[DFT (PBE)] Ca9Ni in P-3m1: magnetization M = 0.00 μB/atom
[DFT (PBE)] BeB2 in No. 166: mass per unit volume = 2.51 g/cc, energy above the lowest-energy combination of other phases = 64 meV per atom, E_coh = 5.35 eV/atom, density of states at the Fermi energy = 0.00 per eV per atom; vs lab value: BeB2 (hexagonal, P6/mmm): density 2.42 g/cm³ (theoretical density)
[DFT (r2SCAN)] TiAlLiO4 in No. 74: V/N = 9.8 Å3/atom
[r²SCAN+U] FeCuO3 in No. 148: volumetric strain ΔV/V0 due to filling with Li = 5.7 %, average open-circuit voltage (OCV) for Li insertion = 2.51 V, mean binding energy of lithium in the interstices = 2.51 eV/atom, number of Li atoms inserted per formula unit = 0.5, energy of the Li-filled structure relative to competing phases = 126 meV per atom
[r²SCANh] Ag3Cu3Au2S4 in R-3m: magnetization M = 0.00 μB/atom
[a learned potential, on a structure that the potential relaxed and DFT didn't] CoCs2O2 in No. 9: equilibrium volume V0 from ML force field relaxation only (no DFT relaxation) = 23.55 Å3/atom, E_f (MLIP energy and geometry, not DFT-relaxed) = -1.340 eV/atom, ΔE_MLIP vs. competing phases (MLIP-relaxed, not DFT-relaxed) = 32 meV per atom
[DFT (r2SCAN)] Ti2K2O5 in No. 129: mass per unit volume = 3.05 g/cc, energy above the lowest-energy combination of other phases = 55 meV per atom, E_coh = 5.67 eV/atom
[r²SCAN+rVV10] Hf2TaTc in P4mm: V/N = 18.6 Å3/atom
[DFT (r2SCAN)] CrP2O7 in P21: magnetization M = 0.20 μB/atom
[hybrid DFT (HSE06)] HBO2 in No. 1: theoretical smallest direct gap = 8.67 eV
[DFT (r2SCAN)] KB2F7 in No. 29: theoretical band gap Eg = 9.35 eV
[r²SCAN+U] Cs3CrF5 in P4/mbm: formation energy = -2.87 eV/atom
[DFT (r2SCAN)] NaCsSe in No. 129: formation energy = -1.32 eV/atom
[r²SCAN+rVV10] CsCoFeO4 in I-4: theoretical band gap Eg = 1.28 eV
[r²SCAN+rVV10] GeOF2 in No. 36: mass per unit volume = 4.92 g/cc, energy above the lowest-energy combination of other phases = 42 meV per atom, E_coh = 4.45 eV/atom
[DFT (PBE)] Be2PN3 in No. 9: V/N = 7.9 Å3/atom
[hybrid DFT (HSE06)] FeNiF5 in No. 2: theoretical band gap Eg = 4.22 eV
[r²SCAN+rVV10] PdCu2Te2I2 in No. 164: theoretical smallest direct gap = 0.35 eV
[DD-RSH-CAM] SiClF3 in R3m: theoretical energy by which the lowest direct gap exceeds the band gap with the DD-RSH-CAM functional = 0.05 eV
[DFT (PBE)] V2CrO6 in No. 136: V/N = 9.9 Å3/atom
[DFT (r2SCAN)] Ga2NiMg in No. 63: rigidity modulus = 45 GPa, Young modulus = 116 GPa
[an optimally tuned hybrid (PBE-based, with a spin-orbit correction)] SbOF in No. 29: theoretical difference between the minimum direct gap and the fundamental gap with the optimally tuned hybrid functional = 0.00 eV
[DFT (r2SCAN)] Ga2EuTe4 in No. 66: formation energy = -0.86 eV/atom
[hybrid DFT (HSE06)] TlLiTeCl6 in No. 149: theoretical band gap Eg = 3.10 eV